Calculated properties

Calculations on B_C–H complex near the SiO2/4H-SiC(11-20) interface (4H-SiC side, 2.2 Å from interface no. 1) with hybrid DFT (HSE06) (remark: one site in one model; this method missed its lab check) yield an isotropic Si-29 hyperfine coupling of the atom with the most spin (charge state -1) of -485.9 MHz.

With hybrid DFT (HSE06), we obtain for a Si dangling bond (backed by three Si, a centre of the Pb family) with added O near the interface of Si4O5N2 on Si(001) (0.9 Å into the Si from interface 1) (remark: one site in one model; the passivant also bonds to other atoms; its rebonding leaves an atom further out short of a bond; this method missed its lab check) an isotropic Si-29 hyperfine coupling of the atom with the most spin (charge state 0) of -316.3 MHz.

Calculations on Si_i near the SiO2/Si3N4 interface (site 2.4 Å deep on the a-Si3N4 side of interface 1, coordination 2 N + 1 O + 1 Si for q = +2, 2 N + 1 Si for q = -2) with hybrid DFT (HSE06) (remark: one site in one model; the defect moves or rebonds away from this site; its depth differs with its charge; this method missed its lab check) yield an isotropic Si-29 hyperfine coupling of the atom with the most spin (charge state -1) of -679.2 MHz.